First-principles data

[transition-state theory on optB88-vdW//r²SCAN+rVV10 (no better than guessing on published processes)] bare W(110) versus amorphous SiO2 with 4.1 OH per nm², initial uptake of (cyclopentadienyl)trimethoxohafnium after the inhibitor acetylacetone (enol) (100 Pa; a layer with a one-molecule gap in each cell wherever it stays), precursor at 10 Pa (remark: r2SCAN+rVV10 missed its lab check on sticking probabilities; first steps on ideal surfaces, not a film's selectivity; one patch of a glass that a learned potential made; the limits are for a further step that takes 1 s or no time; the slab has a lower form; this approach missed its lab check on selectivity; uptake on W(110) is rough): lower limit of log10 of the uptake rate on W(110) over that on SiO2 (150 °C) = -1.1, upper limit of log10 of the uptake rate on W(110) over that on SiO2 (150 °C) = 0.0